Computed values

Formula  Symmetry  Method  Linear thermal expansion coefficient at 300 K from molecular dynamics with a DFT-corrected potential [10⁻⁶/K]
Co2 O16 P5  #13  PET-OMat corrected by r²SCAN+U, by classical dynamics at 300 K  6.8